Calculated properties

Crystal, Symmetry, Case, Functional, Remark, Result
CHC on Al/Cu-terminated η2-CuAl(001) (axis setting b < c < a), -, -, r2SCAN+rVV10//rev-vdW-DF2, the same calculation in rev-vdW-DF2 missed its lab check, formation energy (against CH4(g) and H2(g)) 3.97 eV
O-vacancy defect near the interface between GeO2 and Ge(110), -, "a-GeO2 side, 0.3 Å from interface 1, site with 2 Ge nearest neighbors", HSE06 hybrid DFT, one site in one model; one charge is only metastable; a charge may be bound only by the small cell; this method missed its lab check, mass-weighted displacement ΔQ between the charge states (0/-2) 12.6 amu^½ Å
Mo3Si, Pm-3n, "Ni-on-Mo substitution, chemical potentials bounded by the elemental phases or spontaneous vacancy formation, competing compounds not considered", RPBE on r2SCAN geometries, not checked against measurements, "solution energy (Mo-rich, Ni from bulk Ni) 1.15 eV; solution energy (Si-rich, Ni from bulk Ni) 0.74 eV"
bare monoclinic HfO2(-111), -, "surface Hf atom (bonded to 6 O, and to Co of the adsorbate; 1.1 Å below the adsorbate-free surface's top heavy atom) beside intact adsorbed CoCp(CO)2, coverage 0.76 per nm²", HSE06 ΔSCF on r2SCAN+rVV10 geometries, "its lab check passed, but had no case like this; less sure, as electrons probably drifted into a level that the hole pulls down; less sure for a transition metal in a compound", core-level Hf 4f7/2 binding-energy shift (relative to the substrate's own line) 0.04 eV
SiC, F-43m, "Fe on Si's site at the C core of the 90° Shockley partial, Burgers vector 1/6⟨112⟩, line along ⟨110⟩, glide plane (111), core structure: glide set, with the double-period reconstruction, one defect per 12.3 Å of line", r2SCAN meta-GGA, -, "distance from Fe to its nearest atom (at the core, charge 0) 1.92 Å; Löwdin charge of Fe (at the core, charge 0) 1.30 e; Hirshfeld moment of Fe (at the core, charge 0) 3.20 μB; distance of its best site from the core's centre (charge 0) 0.7 Å; excess Voronoi volume of its best site in the clean core (charge 0) 5.1 %"
gaseous GaCl2(NH2), -, name: amidodichlorogallium, G0W0@ωB97X-D3(BJ)//ωB97X-D3(BJ), not checked against measurements, "binding energy of occupied level 2 (counted from the highest, with levels of like energy grouped) 11.9 eV; binding energy of occupied level 3 (counted from the highest, with levels of like energy grouped) 12.1 eV; binding energy of occupied level 4 (counted from the highest, with levels of like energy grouped) 12.5 eV; binding energy of occupied level 5 (counted from the highest, with levels of like energy grouped) 13.2 eV; binding energy of occupied level 6 (counted from the highest, with levels of like energy grouped) 13.9 eV; binding energy of occupied level 7 (counted from the highest, with levels of like energy grouped) 16.4 eV"
single O atom inserted into amorphous Ta50N32O18, -, "single amorphous cell, rate-limiting saddle of the minimum-barrier percolation path, nearby Ta at 1.93, 1.97, 2.30 and 2.41 Å, without ZPE correction", r2SCAN meta-GGA, "not checked against measurements; the glass itself settled at a site, which makes this unsure; a most stable site has a host atom moved to another place, and a lower one may have been missed; the chain of hops may not join up in DFT; exchange with the host's own atoms wasn't searched, and may be easier; for H in metallic glasses such barriers are mostly above the measured ones; a learned potential made the glass", activation energy of diffusion 1.84 eV
product complex of the gas-phase reaction MoOCl4 + Si(OH)3(Si(OH)3) → MoO(Si(OH)3)Cl3 + SiCl(OH)3, -, "singlet; second reactant: a molecular model of an oxygen vacancy, which is an Si-Si bond; surface modeled: silica", r2SCAN-D4//ωB97X-D3(BJ), not checked against measurements, enthalpy at 298 K relative to the separated reactants -129.7 kJ/mol
reaction Ta((CH3)3CN)(HN(CH3)2)(N(CH3)2)(NH2)* → Ta((CH3)3CN)(N(CH3)2)(NH2)* + HN(CH3)2* on N-terminated ε-TaN(10-11), -, -, harmonic transition-state theory on optB88-vdW//rev-vdW-DF2, the same calculation in rev-vdW-DF2 missed its lab check on barriers, "log10 of the forward rate constant in s⁻¹ (200 °C) 8.4; log10 of the forward rate constant in s⁻¹ (300 °C) 9.3; log10 of the forward rate constant in s⁻¹ (400 °C) 10.0; log10 of the backward rate constant in s⁻¹ (300 °C, per site at unit coverages) -3.7"
amorphous InZnO_x (In/Zn = 2/1), -, "In atom (bonded to 4 O; 3.71 Å from the defect) at an O vacancy (charge 0; the missing O was bonded to 4 In; nearest metals In at 1.7 Å, In at 2.4 Å, In at 2.5 Å, In at 2.8 Å and Zn at 3.7 Å)", HSE06 on r2SCAN geometries, "such values missed their lab check, which had only other elements; a learned potential made the glass; includes a lasting rearrangement of the glass", quadrupole coupling C_Q of ¹¹⁵In 380 MHz
the gas-phase dissociative electron attachment e⁻ + BMe2(NHtBu) → BMe2⁻ + NHtBu, -, -, CCSD(T)//ωB97X-D3(BJ), not checked against measurements, thermochemical threshold energy at 0 K 5.38 eV
BH3 adsorbed on Ru(0001) precovered with 1.3 hfac per nm², -, "1.59 nm² cell, hfac: hexafluoroacetylacetonate", rev-vdW-DF2, -, net Bader charge on the adsorbate -0.25 e; work function change on adsorption -0.06 eV; highest harmonic wavenumber of the adsorbate 1843 cm-1
niobium impurity at the CSL Σ5 (210)[001] symmetric tilt boundary in fcc copper, -, one segregated atom for every 0.86 nm² of boundary, DFT (PBEsol), only its sign in r2SCAN was checked against measurements, Rice-Wang change in the work of separation per solute atom (negative if embrittling) (solute at its most stable site on either fracture surface) 0.20 eV
GaN, -, "Ca-on-Ga substitution paired with an As-on-N substitution, charge 0, spin 1/2, about C3v symmetry, nucleus: As with 3 Ga at 2.28 Å and 1 Ca at 2.63 Å, part of the defect and with the most spin", HSE06 hybrid DFT, the isotropic part lacks core polarization; in a test radical the isotropic part was over 25% off the all-electron value, principal ⁷⁵As hyperfine value (smallest in size) -236 MHz; principal ⁷⁵As hyperfine value (middle in size) -236 MHz; principal ⁷⁵As hyperfine value (largest in size) 470 MHz
"hydroxylated α-cristobalite SiO2(101) (single silanols, 4.9 OH/nm²)", -, "band of the umbrella of CH3 bonded to N (mixed with the antisymmetric deformation of CH3 bonded to N; 6 modes per cell) at the reacting site after the step Zr-O-H* + Hf(NMe2)4 → Zr-O-Hf(NMe2)3* + HNMe2 (earlier: ZrCl4 binds at O-H and loses Cl as HCl, then H2O replaces the grafted group's Cl with OH, releasing HCl (three times)), 1.6 nm² supercell", rev-vdW-DF2, such values missed their lab check in r2SCAN+rVV10; the product may have lower forms, harmonic wavenumber (intensity-weighted mean) 1411 cm-1
O vacancy with 2 H atoms added near the interface between amorphous Al2O3 and monolayer WSe2, -, distance from interface 1 into the amorphous Al2O3: 1.7 Å, HISS, one site in one model; includes a wider rearrangement of the stack; not checked against measurements, passivation reaction energy (negative if exothermic) exchanging atoms with H2 molecules (Fermi level at mid-gap of monolayer WSe2) -0.38 eV
interstitial H in amorphous In-La oxide (In:La = 5:1), -, "Fermi level at the conduction band minimum, against ½H2", HSE06 hybrid DFT, a learned potential made the glass; not checked against measurements, "standard deviation over sites of the formation energy (charge +1) 0.31 eV; standard deviation over sites of the formation energy (charge -1, counting only the hydride at -1) 0.35 eV"
gas-phase dissociation TiCl3(hmds)⁺ → TiCl2(hmds)⁺ (rearranged) + Cl, -, hmds: bis(trimethylsilyl)amido, ωB97M-V//ωB97X-D3(BJ), not checked against measurements, dissociation energy at 0 K 1.62 eV
gaseous SiEt(NMe2)2, -, name: bis(dimethylamido)(ethyl)silicon, binary-encounter-Bethe (BEB) theory on G0W0 levels//ωB97X-D3(BJ), not checked against measurements, electron energy at the peak of the ionization cross section 70 eV
"ZnO in the flat-layer P6_3/mmc-type hexagonal structure (planarity imposed), cation sites 2.08% occupied by Ce and 2.08% vacant for charge neutrality", -, "unstressed, disorder represented by a single Zn46CeO48 quasirandom cell", HSE06 on r2SCAN+rVV10 geometries, this method missed its lab check, calculated band gap (counting any defect levels) 2.69 eV
amorphous GaZnO_x (Ga/Zn = 1/1), -, "Ga atom (bonded to 5 O; to 4 O without the defect; 3.21 Å from the defect) at interstitial H (charge -1; as H on metal; nearest metals Ga at 1.5 Å, Zn at 2.8 Å, Zn at 2.9 Å, Ga at 3.1 Å and Ga at 3.2 Å)", r2SCAN meta-GGA, "not checked against measurements; a learned potential made the glass; usually not the lowest form at this charge; without the cell's charged background, about 0.2 eV higher per unit of positive charge; with the core hole its sign may differ", initial-state Ga 1s binding-energy shift (relative to its element's mean in the defect-free film) -0.65 eV; initial-state Ga 1s binding-energy shift (relative to the same atom without the defect) -0.37 eV
A-type La2O3, -, "Y-on-La substitution paired with an Y-on-La substitution, charge -1, spin 1/2, about C1 symmetry, nucleus: Y with 7 O at 2.22 to 2.95 Å, part of the defect, 5.26 Å from the atom with the most spin", PBEsol on HSE06 geometries, the defect's images may have set the spin's place; the isotropic part lacks core polarization, isotropic ⁸⁹Y hyperfine coupling a 0.86 MHz; axial ⁸⁹Y hyperfine coupling b (A∥ = a + 2b) -0.58 MHz
wurtzite-type ZnO with manganese substituted on 4.17% of the cation sites, -, "no applied stress, one quasirandom Zn46Mn2O48 supercell, lowest-energy route found for polarity inversion of 48 f.u., path unconstrained", r2SCAN meta-GGA, not checked against measurements, switching barrier 59.8 meV per formula unit
ligand-exchange pathway from InF3 + SnCl4 to InClF2 + SnCl3F in the gas phase, -, -, PBE0-D3(BJ) on a saddle from the learned potential OrbMol-v2, not checked against measurements; DFT didn't confirm this saddle, "transition-state electronic energy relative to the separated reactants (singlet path, step 2 of 2) -89.0 kJ/mol"
reaction Ir(CH2CHCHCH2)(Cp)* + O* → Ir(cyclo[CCHCHCHCH])(CH2CHCHCH2)* + OH* on Ir(111) precovered with 7.4 O per nm², -, 1.61 nm² surface supercell, optB88-vdW//rev-vdW-DF2, the same calculation in rev-vdW-DF2 missed its lab check on clean surfaces' barriers; the clean surface's cell may differ in width, "energy of the transition state less that on the clean surface, both relative to the gas 0.54 eV"
amorphous InGaO_x (In/Ga = 1/5), -, "O atom (bonded to 3 Ga; 3.06 Å from the defect) at an O vacancy (charge +2; the missing O was bonded to 3 Ga; nearest metals Ga at 1.9 Å, Ga at 2.2 Å, Ga at 2.8 Å, Ga at 3.0 Å and Ga at 3.3 Å)", r2SCAN meta-GGA, such values missed their lab check; a learned potential made the glass; includes a lasting rearrangement of the glass, quadrupole coupling C_Q of ¹⁷O 4.91 MHz; field-gradient asymmetry η 0.33
gas-phase conversion of Ru(NH2)F4 to Ru(NH2)2F3 via protonolysis by NH3 with release of HF, -, -, transition-state theory with Eckart tunneling on CCSD(T)//ωB97X-D3(BJ), "the same calculation in ωB97M-V missed its lab check on rates; overstated, as the saddle lies below the reactants; its basis overbinds saddles with such heavy atoms, so the barrier is probably too low", "log10 of the rate constant in cm³ molecule⁻¹ s⁻¹ (100 °C, high-pressure limit) -9.3; log10 of the rate constant in cm³ molecule⁻¹ s⁻¹ (200 °C, high-pressure limit) -9.6; log10 of the rate constant in cm³ molecule⁻¹ s⁻¹ (300 °C, high-pressure limit) -10.2; log10 of the rate constant in cm³ molecule⁻¹ s⁻¹ (400 °C, high-pressure limit) -10.6"
CTi, Fm-3m, "bound F–vacancy pair, with the vacancy on the Ti site,, F environment: 5 Ti + 2 C, off-lattice host C", r2SCAN+rVV10 on rescaled r2SCAN geometries, "not checked against measurements; the lone vacancy reconstructs, with host C displaced off the lattice sites", "binding energy of interstitial F to the vacancy (positive if they attract, without zero-point energy) 4.04 eV; binding energy of interstitial F to the vacancy (positive if they attract, with zero-point energy from r2SCAN) 4.04 eV"
wurtzite ZnO, P63mc, "Sb on Zn's site, net spin 0 μB at charge +3 and 1 μB at charge +2, in a metastable form at charge +2", HISS, one charge is never the lowest (negative U); such values missed their lab check, "relaxation energy (charge +3, from the geometry of charge +2) 1.27 eV; Huang Rhys factor (charge +3, from the geometry of charge +2) 21; effective phonon energy (charge +3, along the +3/+2 configuration coordinate) 58 meV; effective phonon energy (charge +2, along the +3/+2 configuration coordinate) 43 meV; emission width at 0 K (hole capture at charge +2) 0.64 eV"
a free-standing (101) film of 6 cation layers cut from rutile (P42/mnm) GeO2, -, "2×1 cell, with 2 NH3 taken up on each face per 46 Å² cell", r2SCAN+rVV10, not checked against measurements; sensitive to the arrangement of H, "magnitude of the difference between its faces' vacuum levels 0.00 eV; change in ionisation energy from the bare film (from the bulk band edge, mean of both faces) -1.93 eV"
reaction Ni(CH2CHCH2)(Cp)* → Ni(CH2CHCH2)* + (Cp)* on Ni-terminated δ-Ni2Si(100) (axes b < a < c) precovered with 22.9 Ni per nm², -, 1.05 nm² surface supercell, RPBE//rev-vdW-DF2, the program warned about an electronic state; it binds differently on the clean surface, "energy of the transition state less that on the clean surface, both relative to the gas -0.33 eV"
rearranged configuration of clean monoclinic ZrO2(001) after HF adsorption at 5.6 molecules/nm², -, "removal of one surface atom as ZrF4(g), surface unit cell of 1.07 nm²", rev-vdW-DF2//r2SCAN+rVV10, "not checked against measurements; a rebuilt layer, which a real surface needn't reach; an upper bound", "removal energy (at the easiest site found, with any ligands taken from the surface) 4.24 eV"